Simulation summary

MgCo2O4 [P4122] / r²SCAN / phonon MFP at 50% of cumulative κ$_L$ at 300 K from the Boltzmann transport equation with r2SCAN 150.3 nm / relative weight of four-phonon processes in the scattering of heat-conducting phonons at 300 K (r2SCAN Boltzmann transport) 3.7 % / κ$_{lat}$/α$_{linear}$ (r2SCAN, 300 K) 5.17 MW/m